First-principles data

formula & method & remark & result \\
\hline
one W atom adsorbed on two Pd monolayers grown pseudomorphically on Ru(0001) & transition-state theory on r2SCAN+rVV10 & not checked against measurements; the added element's arrangement is assumed; the prefactor is assumed, and may be tenfold off & single-path hopping rate in the most favorable direction at 25 °C 3.4e+10 s⁻¹; single-path hopping rate in the most favorable direction at 100 °C 1.2e+11 s⁻¹ \\
a single Ta adatom on Rh(111) under 3% of biaxial tension & transition-state theory on PBEsol & not checked against measurements & single-path hopping rate in the most favorable direction at 25 °C 280000 s⁻¹; single-path hopping rate in the most favorable direction at 100 °C 6.9e+06 s⁻¹; single-path hopping rate in the most favorable direction at 250 °C 2.6e+08 s⁻¹; single-path hopping rate in the most favorable direction at 400 °C 2e+09 s⁻¹ \\